{"compound": "La5Pb3Se (lanthanum lead selenide)", "space_group": "P63/mcm", "system": "neutral Se_Pb, 36-atom cell", "method": "PBEsol", "DOS near EF (about ±0.4 eV) [states/eV per atom]": 0.803}
{"compound": "Mg-Y-Ag compound Mg2Y3Ag", "space_group": "P4/mmm", "method": "HSE06", "DOS near EF (about ±0.4 eV) [states/eV per atom]": 0.716}
{"compound": "Ba4Cu3O6Se", "space_group": "Im-3m", "system": "neutral V_O, 28-atom cell", "method": "PBEsol", "DOS near EF (about ±0.4 eV) [states/eV per atom]": 0.210}
{"compound": "NbIr", "space_group": "P4/mmm", "system": "(101) surface, 11.4 Å film", "method": "PBEsol", "remark": "doubtful: the cells may differ in a second way, such as a distortion that only some of them made, so their differences needn't come from the stated change", "vacuum work function [eV]": 4.36}
{"compound": "Mn-Rh-Cd compound MnRh6Cd5", "space_group": "Cmmm", "method": "PET-OMat-S (machine-learned potential)", "G_Hill [GPa]": 47.15, "VRH Young's modulus [GPa]": 126.8, "highest Γ-point phonon frequency of the simulation cell [1/cm]": 218.0, "ν (Hill average)": 0.345, "longitudinal wave speed cL in a polycrystal [km/s]": 4.364, "polycrystalline transverse sound velocity [km/s]": 2.125}
{"compound": "Nb5Se4 (niobium selenide)", "space_group": "I4/m", "method": "HSE03", "DOS near EF (about ±0.2 eV) [states/eV per atom]": 0.437}
{"compound": "AlB2-type YB2", "space_group": "P6/mmm", "method": "PBEsol", "E_f [eV atom⁻¹]": -0.63}
{"compound": "UB2O6", "space_group": "C2/c", "method": "r2SCAN+D3(BJ)", "mean interlayer d-spacing [Å]": 4.341}